Simulation summary

| crystal | space group | system | method | remark | result | measured |
|---|---|---|---|---|---|---|
| VPd₂ | Cmcm, no. 63 | fixed VCu₂ cell | BLYP | - | density of electronic states g(E) within roughly 0.2 eV on either side of the Fermi level 0.877 states/eV per atom | - |
| HfRu₂P₂ | I4/mmm, no. 139 | - | PBEsol | - | density of electronic states g(E) within roughly 0.2 eV on either side of the Fermi level 0.338 states/eV per atom; isotropic shear modulus μ (Hill approximation) 95.38 GPa; Young's modulus E in the Hill approximation 252.3 GPa; C11 384.1 GPa; C12 148.5 GPa; C13 164.2 GPa | - |
| InGa₂N₂As | Imm2, no. 44 | +1.5% biaxial strain parallel to (001), zero out-of-plane strain | r2SCAN | - | density of electronic states g(E) within roughly 0.2 eV on either side of the Fermi level 0.104 states/eV per atom; E_strain 5.921 meV/atom; average in-plane stress (tensile positive) 3.825 GPa | - |
| Y₂CuIn | Fm3̄m, no. 225 | - | HSE06 | - | density of electronic states g(E) within roughly 0.2 eV on either side of the Fermi level 0.515 states/eV per atom; mean Fermi velocity ⟨vF⟩ 3.705 10⁵ m/s | - |
| CaAg2Si2 | I4/mmm | - | HSE06 | - | density of electronic states g(E) within roughly 0.2 eV on either side of the Fermi level 0.252 states/eV per atom | - |
| L12 Fe₃Ga | - | +3% shear, axes [001] and [110] | vdW-DF-cx | - | density of electronic states g(E) within roughly 0.2 eV on either side of the Fermi level 0.569 states/eV per atom; mean Fermi velocity ⟨vF⟩ 2.658 10⁵ m/s; spin polarisation in the vicinity of the Fermi level -5.84 %; maximum site-projected spin moment 2.304 μ_B; E_strain 4.322 meV/atom; τ_shear 3.952 GPa | unstrained Fe3Ga (Fm-3m): ordered moment = 1.5 μB (for Fe, 298 K, site A) |
| Ca₂PtNiGe₂ | P4̄m2, no. 115 | - | HISS | - | density of electronic states g(E) within roughly 0.2 eV on either side of the Fermi level 0.468 states/eV per atom | - |
| BaAgSnSb | Cmcm | - | HSE06 | - | density of electronic states g(E) within roughly 0.2 eV on either side of the Fermi level 0.281 states/eV per atom | - |
| AgCd | P4/mmm, no. 123 | - | LDA (VWN) | - | density of electronic states g(E) within roughly 0.2 eV on either side of the Fermi level 0.263 states/eV per atom; mean Fermi velocity ⟨vF⟩ 14.91 10⁵ m/s; direction-averaged ωp 9.074 eV; Drude ħω_p (ab-plane component) 9.043 eV; Drude plasma frequency for light polarized along c 9.136 eV; ⟨ρλ⟩ (orientational average) 8.890 10⁻¹⁶ Ω m² | - |
| Sc₃Cu₂Zn₃ | P6̄2m, no. 189 | fixed Sc₃Pd₂Zn₃ cell | LDA | - | density of electronic states g(E) within roughly 0.2 eV on either side of the Fermi level 0.935 states/eV per atom | - |
| NbCuSn | P63/mmc | - | LDA | - | density of electronic states g(E) within roughly 0.2 eV on either side of the Fermi level 0.931 states/eV per atom | - |
| LaAuAlSi2 | I4mm | - | HSE06 | - | density of electronic states g(E) within roughly 0.2 eV on either side of the Fermi level 0.216 states/eV per atom | - |
| V₂Sn | I4/mmm, no. 139 | 6 GPa | PBEsol | - | density of electronic states g(E) within roughly 0.2 eV on either side of the Fermi level 0.663 states/eV per atom; mean Fermi velocity ⟨vF⟩ 3.307 10⁵ m/s | - |
| Zr₂Co₂Au | Immm, no. 71 | - | HSE06 | doubtful: it relaxed to a cell whose proportions differ from the given one's by over 8% | density of electronic states g(E) within roughly 0.2 eV on either side of the Fermi level 0.510 states/eV per atom; spin polarisation in the vicinity of the Fermi level -8.64 %; maximum site-projected spin moment 1.690 μ_B | - |
| TiRhAg₂ | I4/mmm, no. 139 | 4.5 GPa | LDA | - | density of electronic states g(E) within roughly 0.2 eV on either side of the Fermi level 0.406 states/eV per atom; mean Fermi velocity ⟨vF⟩ 4.184 10⁵ m/s | - |
| CoNiAg | I4mm, no. 107 | - | BEEF-vdW | - | density of electronic states g(E) within roughly 0.2 eV on either side of the Fermi level 0.992 states/eV per atom; mean Fermi velocity ⟨vF⟩ 2.522 10⁵ m/s; spin polarisation in the vicinity of the Fermi level -67.97 %; maximum site-projected spin moment 1.805 μ_B | - |